Simulation summary

When K3Ag2O4 (Cmcm) is calculated with DFT-HSE06, the calculated VBM–CBM gap is 2.03 eV.

When TlNpTaO6 (Imma) is calculated with DFT-r2SCAN, the density of states effective mass for electrons is 4.0 m₀, the effective DOS Nc (T = 300 K) is 2e+20 cm^-3, the CB1–CB2 separation within the CBM spin channel is 0.00 eV, the density of states effective mass of holes is 31 m₀, the 300 K effective density of valence-band states NV is 4.3e+21 cm^-3 and the separation of the two highest valence bands in the VBM spin channel is 0.00 eV.

We ran DFT-r2SCAN on Zr3Co2RhGa3 (P-62m) and found that its density of states at the Fermi energy is 0.61 per eV per atom.

When BaPtIn (P213) is calculated with DFT-r2SCAN, the number of electrons in occupied 5p states per In atom is 2.3 and the indium 5p band centre (filled states only, Fermi level at zero) is -2.30 eV.

When K2AgVCl6 (I4/m) is calculated with r2SCAN+U+rVV10, the nearest-neighbour V–Cl distance is 2.37 Å, the nearest-neighbour Ag–Cl distance is 2.64 Å and the nearest-neighbour K–Cl distance is 3.17 Å.

When CsMgVCl6 (C2) is calculated with r2SCAN+U+rVV10, the effective hole mass parallel to b is 8.0 m₀ and the hole effective mass along a direction 16° from [10−1] is 24 m₀.

When AuAlTe2 (Ibam) is calculated with r2SCAN+rVV10, the elastic stiffness C44 is 17.0 GPa, the elastic stiffness C55 is 16.7 GPa and the elastic stiffness C66 is 18.7 GPa.

When Na2HfS3 (C2/m) is calculated with r2SCAN shifted to the HSE06 gap, the direct absorption onset at α = 1 μm⁻¹ is 3.48 eV, the calculated absorption threshold measured from the band-gap energy is 0.46 eV, the direct absorption onset at α = 10 μm⁻¹ is 3.61 eV, the direct-transition absorption coefficient α(589 nm) is 0.00 per μm and the theoretical maximum power conversion efficiency of a 0.5 μm thick solar cell from direct absorption is 1.3 %.